[optB88-vdW//rev-vdW-DF2] elementary step (CH3)2NNH2* → N(CH3)2* + NH2* over Ir(111) in the presence of 2.9 preadsorbed CH2CHCH2 species per nm², 1.03 nm² cell (remark: the same calculation in rev-vdW-DF2 missed its lab check on clean surfaces' barriers; the layer rearranges into a higher form than its reference, and a lower one may exist; any barrier to entering the layer is left out): ETS − E(gas-phase reactant) = -0.83 eV
[r2SCAN meta-GGA] α-Al2O3 (R-3c), N on O's site next to Si on Al's site, charge -2: O Bader charge (mean of 2 atoms, 2.0 Å from defect centre) = -1.70 e, atoms-in-molecules (AIM) charge of one aluminum atom 2.4 Å from the defect's center = 2.50 e, atoms-in-molecules (AIM) charge of one aluminum atom 2.5 Å from the defect's center = 2.49 e, O Bader charge (mean of 2 atoms, 2.6 Å from defect centre) = -1.65 e, atoms-in-molecules (AIM) charge of one aluminum atom 2.7 Å from the defect's center = 2.50 e, O Bader charge (mean of 3 atoms, 2.9 Å from defect centre) = -1.69 e
[r2SCAN+rVV10] bare m-HfO2(-111), reaction HfCp(NMe2)3 → Hf(C5H5)(NMe2)2* + NMe2* (dissociative adsorption), 1.31 nm² cell (remark: this method missed its lab check on barriers; a higher saddle may lie on the way; the saddle covers only a later part of the step; the saddle covers only part of the step; the saddle may be that of another motion): reverse barrier = 0.91 eV
[rev-vdW-DF2] loss of one F atom from adsorbed RuOF4 to the Ru(0001) surface, leaving RuOF3* and F*, at a zinc precoverage of 15.7 atoms per nm², 1.02 nm² cell (remark: this method missed its lab check on clean surfaces' barriers; the barrier may be far too high, as the path may not begin at the reactant's lowest pose; it binds differently on the clean surface): TS energy shift, covered minus clean surface, gas-referenced = 2.00 eV
[rev-vdW-DF2] reaction SiH2I2* → SiHI2* + H* on Si-terminated MnP-type RhSi(011) (axes b < a < c) precovered with 4.4 PF3 per nm², 1.58 nm² cell: Si-H bond length in the transition state (breaking bond) = 1.65 Å, imaginary frequency of the transition state (magnitude, rigid slab) = 70 1/cm, net QTAIM charge on the adsorbate in the transition state = 0.11 e, ZPE difference between transition state and initial state = -0.04 eV
[HSE06-D3(BJ) on r2SCAN+rVV10 geometries] bilayer of GaSe-type GaInTe2 (Te-Ga-In-Te from the bottom) on GaSe-type GaInTe2 (Te-In-Ga-Te from the bottom) in AbbA BccB stacking, sites lettered from the bottom, anions in capitals (remark: not checked against measurements): electrostatic potential of the top vacuum region relative to the bottom one = -43.8 mV
[harmonic transition-state theory on RPBE//rev-vdW-DF2] reaction Rh(C2H4)2(acac)* → Rh(CH3C(O)CHC(CH2)O)(C2H4)2* + H* on Rh(211) precovered with 4.5 Si per nm², 1.78 nm² cell, acac: acetylacetonate (remark: may be too fast, as any rise to the separated fragments isn't counted): log10(kf/s⁻¹) at 200 °C = 6.7, log10(kf/s⁻¹) at 300 °C = 7.8, log10(kf/s⁻¹) at 400 °C = 8.6, common logarithm of the reaction probability per molecule striking the surface from the gas at 300 °C = -14.2
[r2SCAN+rVV10] layered hexagonal polymorph of Al0.75Sc0.25N (kept unbuckled) containing 4.17% silicon in its cation sublattice and 4.17% carbon in its anion sublattice, stress-free, one quasi-random Al34Sc12Si2C2N46 cell: effective coordination number of aluminum = 4.5, mean Al bond length = 1.968 Å, effective coordination number of scandium = 4.9, mean Sc bond length = 2.106 Å, effective coordination number of silicon = 4.3, mean Si bond length = 1.856 Å
[rev-vdW-DF2] step CHCHCC* → C2H2* + C2* on the (131) surface of C54-TiSi2 (a < b < c) with Si/Ti termination (remark: this method missed its lab check): activation barrier relative to the adsorbed reactant = 1.79 eV
[r2SCAN meta-GGA] amorphous multicomponent oxide with In, Ga and Zn cations in a mole ratio of 2:1:2, 14 non-hydroxyl O atoms (those within 4 Å of the defect) at interstitial H (charge +1; as a hydroxyl; nearest metals Zn at 2.5 Å, Zn at 2.6 Å, In at 2.8 Å, In at 2.8 Å and In at 3.2 Å) (remark: not checked against measurements; a learned potential made the glass; includes a lasting rearrangement of the glass; without the cell's charged background, about 0.2 eV higher per unit of positive charge): average initial-state O 1s BE shift vs. the same atoms in the defect-free cell = 0.17 eV
[r2SCAN meta-GGA] fluorinated MgO(111), with 13.1 bridging F per nm², recoil ejection of MgF3 from the surface, kick along the outward normal to the group MgF3 as a whole with ligands that it shared with its neighbours, which has 3 Mg-O and 6 F-Mg bonds to the surface and whose Mg lies 0.96 Å below the highest atom, 0.91 nm² cell at 0 K: mean Bader charge on the bonded O neighbors before the kick = -1.66 e
[G0W0@ωB97X-D3(BJ)//ωB97X-D3(BJ)] gaseous Mo(OH)3, name: trihydroxomolybdenum (remark: not checked against measurements): binding energy of the occupied level numbered 1 from the HOMO, degenerate sets counted once = 8.4 eV, binding energy of the occupied level numbered 2 from the HOMO, degenerate sets counted once = 8.4 eV, binding energy of the occupied level numbered 3 from the HOMO, degenerate sets counted once = 8.8 eV, binding energy of the occupied level numbered 4 from the HOMO, degenerate sets counted once = 11.5 eV, binding energy of the occupied level numbered 5 from the HOMO, degenerate sets counted once = 11.8 eV, binding energy of the occupied level numbered 6 from the HOMO, degenerate sets counted once = 11.9 eV
[HSE06 hybrid DFT] zinc blende boron nitride, N-on-B antisite, net spin 0 μB at charge 0 and 1 μB at charge -1 (remark: a lower electronic state was found; from an extrapolated curve; such values missed their lab check): Franck–Condon relaxation energy in charge state -1 after a vertical transition from charge state 0 = 2.34 eV, SHR in charge state -1, from the geometry of charge state 0 = 29
[LAK on r2SCAN geometries] amorphous multicomponent oxide with In, Ga and Zn cations in a mole ratio of 10:1:1, In atom (bonded to 6 O at 2.14 to 2.25 Å), defect-free, quenched sample 5 (remark: such values missed their lab check, which had only other elements; a learned potential made the glass): ¹¹⁵In nuclear quadrupole coupling constant (C_Q) = 73 MHz
[rev-vdW-DF2] subsurface interstitial N under the Si/Ti-terminated Ti5Si3(0001) surface, 2.1 N atoms/nm², most stable site 2.15 to 4.3 Å deep (remark: this method missed its lab check on pure metals): absorption energy of N relative to NH3(g) − 3/2 H2(g) (negative = exothermic) = -3.43 eV, E − E(N on surface) = -1.70 eV
[ωB97M-V/C-PCM//B3LYP-D4] aqueous hydrolysis of the Si-O bond of Si(OH)3-OPO(OH)2 (a cluster model of phosphosilicate glass) assisted by NH3, 3 further explicit waters, etchant at 1 mol/L, associative path (remark: this method missed its lab check; in ωB97M-V/SMD it lies below a neighboring minimum, so is no barrier from that side): ΔG of TS2 vs. separated reactants (Si–O cleavage, 25 °C) = -16.3 kJ/mol
[rev-vdW-DF2] surface reaction NH3(ads) + O(ads) → NH2(ads) + OH(ads) on Si-terminated HfSi(210) (lattice parameters b < c < a) (remark: this method missed its lab check): Ea relative to separately adsorbed reactants = 1.38 eV
[HSE06-D3(BJ)//r2SCAN+rVV10 with a CCSD(T) cluster correction] α-quartz SiO2(0001), fully dehydroxylated, Si–O–Si bridged, etch step (*O)2SiF2 + HF(g) + H2O(g) → (*O)SiF3 + *OH + H2O(g) (HF breaking the Si-O back bond, with H2O as the proton's relay; once the site has reacted with 2 HF), 1.44 nm² cell (remark: r2SCAN+rVV10 missed its lab check on barriers): Ea (from the adsorbed state) = 0.47 eV, transition-state energy relative to the separated reactants = -0.25 eV, energy barrier for the back reaction from the adsorbed product complex = 0.54 eV
[HSE06 (partly with r2SCAN force constants) + T-matrix] monoclinic zirconium dioxide, oxygen monovacancy (V_O), fourfold O site, charge +2 (remark: not checked against measurements; the defect's scattering is probably a little low; a charged defect's resonance can depend on the cell's size; the host's anharmonic force constants fit less well than usual; a lower structure may have been missed; this charge state may not be the stable one): minimum resonant phonon-scattering frequency, sharp or broad, from the phase shifts δ(ω) = 5.7 THz
[r2SCAN on r2SCAN+rVV10 geometries] clean wurtzite ZnO(10-10), N atom (in C4H13N2Si; bonded to 2 C and Si, and to Zn of the surface) of the adsorbed product of the step SiH(NMe2)3 → SiH(NMe2)2* + NMe2*, coverage 0.75 per nm² (remark: the product may have lower forms): Bader charge on N in the ground state = -1.48 e, q_Bader(N) with the core hole (hole charge included) = -1.33 e, extra electrons in the adsorbate's Bader volumes with the core hole relative to the ground state (overestimate of charge transfer) = 0.21
[harmonic transition-state theory on optB88-vdW//rev-vdW-DF2] reaction ScBr* → Sc* + Br* on Sc/Si-terminated ScSi(010) (axes c < a < b) (remark: the same calculation in rev-vdW-DF2 missed its lab check on barriers): log10(kf/s⁻¹) at 200 °C = 6.4, log10(kf/s⁻¹) at 300 °C = 7.5, log10(kf/s⁻¹) at 400 °C = 8.2, lg(k_rev/s⁻¹) at 300 °C, site-normalised, unit coverages = 11.5
[r2SCAN meta-GGA] Ta2Si (ditantalum silicide) (I4/mcm) (remark: not checked against measurements): bulk Sharvin conductance per unit area in the [100] direction at 300 K = 0.412 ×10¹⁵ S/m²
[LAK on r2SCAN geometries] a-InGaO (In:Ga = 1:2), Ga atom (bonded to 5 O; 2.41 Å from the defect) at an O vacancy holding two H (charge 0; as two H on metals; the missing O was bonded to 2 Ga; nearest metals Ga at 1.7 Å, Ga at 1.9 Å, Ga at 2.6 Å, In at 3.4 Å and In at 3.5 Å) (remark: such values missed their lab check; a learned potential made the glass; includes a lasting rearrangement of the glass): C_Q (e²qQ/h) of ⁷¹Ga = 17.9 MHz
[r2SCAN+rVV10] ZnSnO3 in non-crystalline form, reaction Zn-O + NH3 → Zn-NH2 + H-O of one molecule with one Zn-O bond, at one 1.91 Å bond picked as typical, with the attacked Zn bonded to 4 O, and the leaving O to 2 Zn and 1 Sn at angles of 103° and 117° to the bond, with the molecule beside it, before it reacts (remark: a learned potential made the glass; other bonds change too): attacked-Zn Bader charge = 1.27 e, Bader charge of the leaving oxygen = -1.27 e, q_Bader(N of the molecule) = -1.37 e, Bader charge on the transferred H atom = 0.53 e